an adatom of Ni on free-standing monolayer GaTe
functional: HSE06
remark: the same atoms are lower as another defect; a hybrid suits the metal reservoir poorly; not checked against measurements
neutral defect formation energy referenced to fcc Ni: 1.51 eV

(Cl_Se–V_Se) pair, both in one Se plane, in free-standing trigonal-prismatic (2H) monolayer MoSe2
functional: HSE06
remark: a lower bound, as the guest's own compounds aren't counted; not checked against measurements
formation energy in charge state 0, Mo-rich conditions, with Cl in equilibrium with Cl2 gas: 0.98 eV
formation energy in charge state 0, Se-rich conditions, with Cl in equilibrium with Cl2 gas: 3.29 eV

an adatom of Ni on free-standing monolayer MoS2 (2H) under 2% biaxial compression
functional: r2SCAN+rVV10
remark: not checked against measurements
neutral defect formation energy referenced to fcc Ni: 1.66 eV